Computed values

Calculations on interstitial S at the perfect screw dislocation in Si (Fd-3m) (Burgers vector 1/2⟨110⟩, line along ⟨110⟩, core structure: glide set, reconstructed with a double period, one defect per 15.4 Å of line) with DFT (r2SCAN) yield a nearest-neighbor distance of S at the dislocation core, charge state 0 of 2.16 angstrom, a Löwdin Q(S), core site, charge state 0 of -0.27 e, a lowest-energy site to core center distance (q = 0) of 0.1 angstrom and a Voronoi excess volume, before segregation, of its most favourable core site at charge 0 of 4.7 %. Calculations on S_i at the pure edge dislocation, b = (1/2)⟨111⟩, in Ta (Im-3m) (b = 1/2⟨111⟩, ξ ∥ ⟨112⟩, (110) glide plane, defect repeated periodically every 8.0 Å along the line) with DFT-PBEsol yield a nearest-neighbor distance of S at the dislocation core of 2.32 angstrom, a Löwdin charge on S at the dislocation core of 0.13 e, a separation between the most favourable binding site and the centre of the dislocation core of 1.5 angstrom and an excess Voronoi volume of its most stable site in the clean dislocation core of 4.9 %. Calculations on S_C at the C core of the Lomer edge dislocation in SiC (F-43m) (Burgers vector 1/2⟨110⟩, line along ⟨110⟩, glide plane (001), core structure: 5/7 ring, one defect per 12.3 Å of line) with DFT (r2SCAN) (remark: the crystal between the cell's cores is strongly sheared) yield a nearest-neighbor distance of S at the dislocation core, charge state +2 of 2.22 angstrom, a Löwdin Q(S), core site, charge state +2 of -0.04 e, a lowest-energy site to core center distance (q = +2) of 2.7 angstrom and a Voronoi excess volume, before segregation, of its most favourable core site at charge +2 of 12.5 %.